Calculated properties

cubic perovskite LaAlO3 was studied in PBE+D4, where its calculated energy gap equals 3.5 eV. Experiment gives LaAlO3 (perovskite) a band gap of 5.6 eV (d-state bandgap).

Ga4P3As (space group Amm2) (+2.25% uniaxial strain along [100]) was studied in HSE06@PBE, where its calculated energy gap equals 1.9 eV. In experiments on GaP0.75As0.25 (alloy, F-43m), the band gap is 2.12 eV (300 K, indirect, single-crystal epitaxial film, optical measurement).

monoclinic NaSi (space group C2/c) (+1.6% isotropic strain within the (001) plane) was studied in HSE06@PBE, where its calculated energy gap equals 1.7 eV.

Within DFT-LDA, LiInOTe (space group Pmm2) (+0.8% biaxial strain in the (001) plane) is found to have a calculated energy gap of 0.0 eV.

Within HSE06@PBE, trigonal MgZnO2 (space group P3m1) (+1% biaxial strain parallel to (0001), zero out-of-plane strain) is found to have a calculated energy gap of 3.2 eV. In the lab, Mg0.5Zn0.5O (alloy) shows a band gap of 4.5 eV (film, metastable solid solution).

MgHgSe2 (space group P3m1) (-2.25% uniaxial strain along [1-100], other dimensions held) was studied in GW (G₀W₀@PBE), where its calculated energy gap equals 0.8 eV.

Within HSEsol, cubic TiSiO4 (space group F-43m) is found to have a calculated energy gap of 5.6 eV.

rhombohedral BiSb3S3Te3 (space group R3m) (uniaxially strained by -3% along [100], zero transverse strain) was studied in PBE+D3(BJ), where its calculated energy gap equals 0.2 eV.

Within PBE+rVV10L, trigonal SnSeTe (space group P-3m1) is found to have a calculated energy gap of 0.0 eV.

Within WC, orthorhombic FeNiB (space group Fmmm) (-2% isotropic strain within the (010) plane) is found to have a calculated energy gap of 0.0 eV.

Within WC, tetragonal GeSi3 (space group P-4m2) is found to have a calculated energy gap of 0.3 eV.

Within r2SCAN+D3(BJ)-ATM, K2TaNbO6 (space group Fm-3m) is found to have a calculated energy gap of 2.3 eV. Experiment gives KTa0.5Nb0.5O3 (alloy) a band gap of 3.6 eV.

Within DFT (PBE), CsLiH4SO5 (space group Cm) (+3% biaxial strain in the (001) plane, other dimensions held) is found to have a calculated energy gap of 4.1 eV.

Within HSE06@PBE, KAgN2O4 (space group Cm) is found to have a calculated energy gap of 3.9 eV.

Within HSE06@PBE, orthorhombic BeBrCl (space group Ima2) ([001] axis strained uniaxially by -1%) is found to have a calculated energy gap of 7.0 eV.

orthorhombic Ru2WVO8 (space group Cmmm) was studied in WC, where its calculated energy gap equals 0.0 eV.